First-principles data

* pre-reaction complex of the gas-phase abstraction Zr(N(CH3)2)4 + H → Zr(CH3NCH2)(N(CH3)2)3 + H2, spin multiplicity 2: ωB97X-D3(BJ) C–H distance (bond broken in the reaction) 1.10 Å, MBO(C–H) for the bond broken during the reaction 0.95, H–H distance (bond formed in the reaction) 2.58 Å, MBO(H–H) for the bond made in the reaction 0.00
* transition state of the gas-phase abstraction Ru(cod)(CO)3 + H → Ru(cyclo[CH2CH2CHCHCH2CHCHCH])(CO)3 + H2, doublet path; cod: 1,5-cyclooctadiene: ωB97X-D3(BJ) breaking C–H bond length 1.27 Å, bond order (Mayer) of the C–H bond undergoing cleavage 0.58, forming H–H bond length 1.04 Å, Mayer bond-order index for the developing H-H bond 0.39
* gas-phase oxidative addition of CH4 to IrCl(CO)2 to form IrH(CH3)Cl(CO)2: ωB97X-D3(BJ) product C-H distance for the bond that was broken 2.62 Å, MBO(C···H) for the cleaved bond in the product 0.02, r(Ir–C) for the bond formed in the product 2.09 Å, MBO of the newly formed Ir–C bond in the product 0.88, r(Ir–H) for the bond formed in the product 1.53 Å, MBO of the newly formed Ir–H bond in the product 0.94
* gas-phase abstraction Ru(acac)2(CO)2 + CH3 → Ru(CH3C(O)CHC(CH2)O)(acac)(CO)2 + CH4, acac: acetylacetonate: ωB97X-D3(BJ) bond length r(C–H) (reactant 1, reacting bond) 1.10 Å, Mayer's bond order for the reacting carbon-hydrogen bond in the first-listed reactant 0.96, Hirshfeld charge of Ru in the first reactant 0.45 e, Hirshfeld partial charge on C at the reaction center of the first reactant -0.11 e
* the transition state of the gas-phase abstraction Cu(P(CH3)3)(acac) + CH3 → Cu(P(CH2)(CH3)2)(acac) + CH4, doublet path; acac: acetylacetonate: ωB97X-D3(BJ) breaking C–H bond length 1.34 Å, bond order (Mayer) of the C–H bond undergoing cleavage 0.50, interatomic distance R(C-H) of the incipient bond 1.35 Å, Mayer's bond order for the nascent carbon-hydrogen bond 0.54
* product complex of the gas-phase abstraction Pt(CH3)3Cp + O → Pt(CH2)(CH3)2Cp + OH, triplet electronic state: ωB97X-D3(BJ) C–H distance (bond broken in the reaction) 2.05 Å, MBO(C–H) for the bond broken during the reaction 0.14, r(O–H) for the bond made in the reaction 0.99 Å, Mayer bond order (MBO) of the O–H bond created during the reaction 0.90
* transition state for the gas-phase abstraction reaction Ga(C2H5)3 + Br → Ga(C2H4)(C2H5)2 + HBr, along the doublet reaction coordinate: ωB97X-D3(BJ) breaking C–H bond length 1.97 Å, bond order (Mayer) of the C–H bond undergoing cleavage 0.15, interatomic distance R(Br-H) of the incipient bond 1.47 Å, Mayer's bond order for the nascent bromine-hydrogen bond 0.83